Calculated properties

monoclinic SrCuSbOSe$_2$ (space group P2$_1$/m, #11) by r²SCAN+rVV10 -> density 5.94 g/cm³, E$_{hull}$ (compound itself excluded from the hull) -10 meV atom⁻¹, cohesive energy (E$_{coh}$) 4.18 eV atom⁻¹
cubic K$_3$SbS$_4$ (space group I$\bar{4}$3m, #217) by r²SCAN+rVV10 -> density 2.72 g/cm³, E$_{hull}$ (compound itself excluded from the hull) 6 meV atom⁻¹, cohesive energy (E$_{coh}$) 3.31 eV atom⁻¹
rhombohedral Cs$_4$Th$_3$O$_8$ (space group R$\bar{3}$m, #166) by r2SCAN -> density 6.54 g/cm³, E$_{hull}$ (compound itself excluded from the hull) 191 meV atom⁻¹, cohesive energy (E$_{coh}$) 5.69 eV atom⁻¹
tetragonal ordered Ga$_{0.5}$Al$_{0.5}$Br$_2$ (space group I4$_1$/a, #88) by r²SCAN+D4 -> density 3.72 g/cm³, E$_{hull}$ (compound itself excluded from the hull) 28 meV atom⁻¹
matlockite-type BiOI by r²SCAN+rVV10 -> density 7.94 g/cm³, E$_{hull}$ (compound itself excluded from the hull) -45 meV atom⁻¹, cohesive energy (E$_{coh}$) 3.38 eV atom⁻¹; vs experiment: density = 7.922 g/cm³
brannerite-type ZnV$_2$O$_6$ by r2SCAN -> density 4.36 g/cm³, E$_{hull}$ (compound itself excluded from the hull) 4 meV atom⁻¹, cohesive energy (E$_{coh}$) 5.43 eV atom⁻¹; vs experiment: ZnV2O6 (C2): density = 4350 kg/m³
orthorhombic CeIr (space group Cmcm, #63) by r2SCAN -> density 12.64 g/cm³, E$_{hull}$ (compound itself excluded from the hull) -73 meV atom⁻¹, cohesive energy (E$_{coh}$) 6.41 eV atom⁻¹, DOS at the Fermi level 1.11 per eV per atom
EuGe2-type BaSi$_2$ by r2SCAN -> density 4.20 g/cm³, E$_{hull}$ (compound itself excluded from the hull) 31 meV atom⁻¹, cohesive energy (E$_{coh}$) 4.22 eV atom⁻¹, DOS at the Fermi level 0.28 per eV per atom; vs experiment: density = 4.26 g/cm³ (high-pressure form, EuGe2 type)